{"compound": "MgAl2O4", "space_group": "I41/amd", "system": "Cr substituting for Mg, 1 in 4", "method": "DFT-HSE06", "calculated energy gap between occupied and unoccupied states [eV]": 2.978, "total magnetization of the cell [μB]": 4, "highest spin moment of any atom [μB]": 3.605}